Calculated properties

Ti6IrAg (space group Pm-3) by WC (remark: doubtful: it includes the strain energy of another functional's geometry) -> E_form -0.30 eV/atom
Al2TaNbN4O2 (space group P1), -2% biaxial strain in the (001) plane by SevenNet-l3i5+D3(BJ) (machine-learned potential) -> atomic volume 16.1 A^3/atom
CoPd2Ni (space group P2/m, No. 10) by EAM (force field) -> atomic volume 13.2 A^3/atom
SZO (space group Cmcm, No. 63), (001) in-plane biaxial strain of -1.5% by DFT (PBEsol) -> calculated Eg^dir 3.455 eV